DFT results

HSE06 on r2SCAN+rVV10 geometries run on antipolar orthorhombic Pbca Hf0.5Zr0.5O2, ε_xx = ε_yy = 0% referred to the polar phase's (111) plane, this phase's own lowest-energy orientation, one SQS realization, Hf16Zr16O64 (remark: not checked against measurements) finished: top of the occupied states relative to that of the polar orthorhombic Pca2_1 film, anion-aligned = -0.12 eV, CBM relative to the polar Pca21 film's CBM, anion-aligned = -0.19 eV
HSE06 on r2SCAN+rVV10 geometries run on Sc:Hf0.5Zr0.5O2 in the antipolar Pbca phase, 6.25 cation% Sc, with compensating V_O on 1.56% of O sites, ε_xx = ε_yy = 0% referred to the polar phase's (111) plane, this phase's own lowest-energy orientation, one SQS realization, Hf15Zr15Sc2O63 (remark: not checked against measurements) finished: top of the occupied states relative to that of the polar orthorhombic Pca2_1 film, anion-aligned = -0.10 eV, CBM relative to the polar Pca21 film's CBM, anion-aligned = 0.01 eV
HSE06 on r2SCAN+rVV10 geometries run on Ti-doped orthorhombic Pbcn Hf0.5Zr0.5O2 with 6.25% of cation sites doped, ε_xx = ε_yy = -1% referred to the polar phase's (001) plane, this phase's own lowest-energy orientation, one SQS realization, Hf15Zr15Ti2O64 (remark: not checked against measurements) finished: top of the occupied states relative to that of the polar orthorhombic Pca2_1 film, anion-aligned = -0.40 eV, CBM relative to the polar Pca21 film's CBM, anion-aligned = 0.13 eV
HSE06 on r2SCAN+rVV10 geometries run on polar orthorhombic (Pca21) HfO2 with Mg on 3.12% of the cation sites and compensating vacancies on 1.56% of the O sites, clamped to the polar phase's (001) plane at -3% biaxial strain, in its own lowest orientation, one quasi-random Hf31MgO63 cell (remark: not checked against measurements) finished: top of the occupied states relative to that of the polar orthorhombic Pca2_1 film, anion-aligned = -0.10 eV, CBM relative to the polar Pca21 film's CBM, anion-aligned = -0.09 eV
HSE06 on r2SCAN+rVV10 geometries run on Ba:HfO2 in the antipolar Pbca phase, 3.12 cation% Ba, with compensating V_O on 1.56% of O sites, ε_xx = ε_yy = +2% referred to the polar phase's (111) plane, this phase's own lowest-energy orientation, one SQS realization, Hf31BaO63 (remark: not checked against measurements) finished: top of the occupied states relative to that of the polar orthorhombic Pca2_1 film, anion-aligned = -0.03 eV, CBM relative to the polar Pca21 film's CBM, anion-aligned = 0.13 eV
HSE06 on r2SCAN+rVV10 geometries run on tetragonal (P42/nmc) HfO2 with Ca on 3.12% of the cation sites and compensating vacancies on 1.56% of the O sites, clamped to the polar phase's (001) plane at -2% biaxial strain, in its own lowest orientation, one quasi-random Hf31CaO63 cell (remark: not checked against measurements) finished: top of the occupied states relative to that of the polar orthorhombic Pca2_1 film, anion-aligned = 0.02 eV, CBM relative to the polar Pca21 film's CBM, anion-aligned = 0.58 eV
HSE06 on r2SCAN+rVV10 geometries run on t-phase HfO2 (space group P42/nmc) with 6.25 cation% Si, ε_xx = ε_yy = +1% referred to the polar phase's (111) plane, this phase's own lowest-energy orientation, one SQS realization, Hf30Si2O64 (remark: not checked against measurements; the tetragonal cell is distorted, and is tetragonal only on average) finished: top of the occupied states relative to that of the polar orthorhombic Pca2_1 film, anion-aligned = -0.04 eV, CBM relative to the polar Pca21 film's CBM, anion-aligned = 0.12 eV
HSE06 on r2SCAN+rVV10 geometries run on tetragonal (P42/nmc) HfO2, clamped to the polar phase's (011) plane at 0% biaxial strain, in its own lowest orientation (remark: not checked against measurements) finished: top of the occupied states relative to that of the polar orthorhombic Pca2_1 film, anion-aligned = -0.14 eV, CBM relative to the polar Pca21 film's CBM, anion-aligned = 0.07 eV
HSE06 on r2SCAN+rVV10 geometries run on Ti-alloyed polar Pca2₁ ZrO2 with Ti on 6.25% of cation sites, ε_xx = ε_yy = -2% referred to the polar phase's (111) plane, this phase's own lowest-energy orientation, one SQS realization, Zr30Ti2O64 (remark: not checked against measurements) finished: top of the occupied states relative to that of the polar orthorhombic Pca2_1 film, anion-aligned = 0.00 eV, CBM relative to the polar Pca21 film's CBM, anion-aligned = 0.00 eV
HSE06 on r2SCAN+rVV10 geometries run on monoclinic (P21/c) HfO2 with Al on 6.25% of the cation sites and compensating vacancies on 1.56% of the O sites, clamped to the polar phase's (111) plane at +2% biaxial strain, in its own lowest orientation, one quasi-random Hf30Al2O63 cell (remark: not checked against measurements) finished: top of the occupied states relative to that of the polar orthorhombic Pca2_1 film, anion-aligned = -0.11 eV, CBM relative to the polar Pca21 film's CBM, anion-aligned = 0.07 eV
HSE06 on r2SCAN+rVV10 geometries run on antipolar orthorhombic (Pbca) Hf0.5Zr0.5O2 with uncompensated vacancies on 1.56% of the O sites, clamped to the polar phase's (001) plane at -2% biaxial strain, in its own lowest orientation, one quasi-random Hf16Zr16O63 cell (remark: not checked against measurements) finished: top of the occupied states relative to that of the polar orthorhombic Pca2_1 film, anion-aligned = -0.01 eV, CBM relative to the polar Pca21 film's CBM, anion-aligned = -0.09 eV
HSE06 on r2SCAN+rVV10 geometries run on vacancy-compensated Sr-doped Pca2₁ HfO2, Sr on 3.12% of cation sites and vacancies on 1.56% of O sites, ε_xx = ε_yy = +1% referred to the polar phase's (001) plane, this phase's own lowest-energy orientation, one SQS realization, Hf31SrO63 (remark: not checked against measurements) finished: top of the occupied states relative to that of the polar orthorhombic Pca2_1 film, anion-aligned = -0.02 eV, CBM relative to the polar Pca21 film's CBM, anion-aligned = 0.04 eV